Simulation summary

## Y3Cu3AlIn2 (Amm2)
AM05 results
remark: doubtful: it includes the strain energy of another functional's geometry
enthalpy of formation: -0.45 eV/atom